First-principles data

r²SCAN predicts that the (110) face of Hf₄VC₅ (I4/mmm) (9.1 Å film) has a density of states N(E) averaged over approximately E_F ± 0.2 eV of 0.223 states/eV per atom.

optB88-vdW predicts that the (101̄0) face of hcp Ba (7.5 Å film) has a density of states N(E) averaged over approximately E_F ± 0.2 eV of 1.940 states/eV per atom.

HSE gives the (100) face of Pt₄Cu₃Sn (I4/mmm) (6.0 Å film) a density of states N(E) averaged over approximately E_F ± 0.2 eV of 0.388 states/eV per atom.

HSE gives the (110) face of Fe₂CoPtNi₂ (P4mm) (7.3 Å film) a density of states N(E) averaged over approximately E_F ± 0.2 eV of 0.306 states/eV per atom, a near-E_F spin polarization of -15.08 % and a maximum local spin moment of 3.356 Bohr magnetons.

BLYP predicts that the (112̄0) face of PdNiF₂ (R3̄m) (4.3 Å film) has a density of states N(E) averaged over approximately E_F ± 0.2 eV of 0.841 states/eV per atom, a near-E_F spin polarization of -85.39 % and a maximum local spin moment of 1.507 Bohr magnetons.

vdW-DF3-opt1 predicts that Y₅Zn (P4/mmm) has a density of states N(E) averaged over approximately E_F ± 0.2 eV of 1.298 states/eV per atom.

r²SCAN predicts that Zr₆MoRh (I4/mmm) has a density of states N(E) averaged over approximately E_F ± 0.2 eV of 1.011 states/eV per atom.

GGA-PBEsol predicts that the (001) face of Ni₂HfSi (Pmma) (18.1 Å film) has a density of states N(E) averaged over approximately E_F ± 0.2 eV of 0.694 states/eV per atom.

MS-PBEl predicts that Y₄AuCu₂Zn (R3̄m) has a density of states N(E) averaged over approximately E_F ± 0.2 eV of 0.624 states/eV per atom.

LDA predicts that the (100) face of Ag₂ZnIn (I4/mmm) (8.3 Å film) has a density of states N(E) averaged over approximately E_F ± 0.2 eV of 0.368 states/eV per atom.

GGA-PBEsol gives a slab model of the (001) surface of BaCuSe₂ (about 9 Å thick (on the ordered crystal's own axes), with Te for the outermost Se) a density of states N(E) averaged over approximately E_F ± 0.2 eV of 0.439 states/eV per atom.

HSE predicts that the (110) face of MoAs₂ (C2/m) (6.1 Å film) has a density of states N(E) averaged over approximately E_F ± 0.2 eV of 0.456 states/eV per atom.

optB88-vdW gives a slab model of the (101̄0) surface of MgIr₂Sn₂ (about 12 Å thick (on the ordered crystal's own axes), with Pt for the outermost Ir) a density of states N(E) averaged over approximately E_F ± 0.2 eV of 0.410 states/eV per atom.

HSE gives the (110) face of Pd₈SnSb₂ (C2/m) (7.8 Å film) a density of states N(E) averaged over approximately E_F ± 0.2 eV of 0.411 states/eV per atom.

BLYP predicts that the (311) face of Cu3Au-type NbIr₃ (5.9 Å film) has a density of states N(E) averaged over approximately E_F ± 0.2 eV of 1.126 states/eV per atom.

r2SCAN+D3(BJ)-ATM gives Ca2AlSi (Amm2) a density of states N(E) averaged over approximately E_F ± 0.2 eV of 0.298 states/eV per atom and an average Fermi velocity of 4.465 10⁵ m/s.